## NiAgRb2F6 (1 1 0) surface (Fm-3m, No. 225), 5.9 Å thick layer
PBEsol results
largest spin moment on one atom: 0.787 μB

## Sr3NiAg (C2/m), (010) surface, 8.2 Å film
WC results
remark: doubtful: it includes the strain energy of another functional's geometry
surface energy: 0.73 J/m²

## lanthanum diselenide (Pma2, No. 28), substitutional antimony on the selenium site (site 4 of 4), 1-in-16 replacement
r²SCAN results
remark: doubtful
net spin moment of the cell: 0.333 μB
largest spin moment on one atom: 0.055 μB

## Ga2Ni3La2 (P21/m, No. 11), neutral antisite nickel on the gallium sublattice, 28-site supercell, all Δμ = 0 relative to the elemental phases
MACE-MPA-0 (machine-learned potential) results
formation energy: 0.91 eV

## GaMo2C MAX phase (P63/mmc, No. 194), substitutional manganese on the molybdenum site, 1-in-16 replacement
HSE06 results
density of states within about 0.4 eV of the Fermi level: 0.409 states/eV per atom
spin polarisation near the Fermi level: -4.20 %
net spin moment of the cell: 3.89 μB
largest spin moment on one atom: 3.720 μB

## GaCo4Y4 (C2/m, No. 12)
r²SCAN results
density of states within about 0.4 eV of the Fermi level: 0.970 states/eV per atom

## Mg2Zr3Pd3 (P63/mcm), neutral Pd vacancy, 32-atom cell, from the pure elements
r²SCAN results
formation energy: 2.70 eV

## Cu2NiLa (P-1, No. 2)
r²SCAN results
density of states within about 0.2 eV of the Fermi level: 0.528 states/eV per atom

## Al2AgLiS4 (I-4, No. 82)
PBEsol results
theoretical band gap: 2.68 eV

## NbRbCl6 (11-20) surface (R-3, No. 148), 9.4 Å thick layer
PBEsol results
electron affinity: 5.17 eV

## Fe2Mg (Fd-3m, No. 227), neutral missing iron atom, supercell size: 24 atoms
PBEsol+DMFT results
largest lasting moment of a d shell in the paramagnet: 1.900 μB
largest instantaneous moment of a d shell: 2.390 μB

## NiY6Sb2 (P-62m, No. 189), substitutional tantalum on the yttrium site (11-fold site), 1-in-18 replacement
HSE03 results
remark: doubtful
net spin moment of the cell: 8.259 μB

## Al2Hf3 (1 0 0) surface (P42/mnm, No. 136), 11.2 Å thick layer
HSE06 results
density of states within about 0.2 eV of the Fermi level: 0.749 states/eV per atom

## Ni2NbTe2Se (P21/m, No. 11), ultrathin sheet, layer count 1
HSE06+D3(BJ) results
density of states within about 0.2 eV of the Fermi level: 0.197 states/eV per atom

## Sc6SiSe5, (010) thin film, thickness ≈ 12 Å, indexed as {110} in the underlying cubic cell
PBEsol results
theoretical band gap: 0.00 eV

## In2Y6CO (Fm-3m, No. 225), substitutional nitrogen on the oxygen site, 1-in-4 replacement
r²SCAN results
substitution energy: 2.30 eV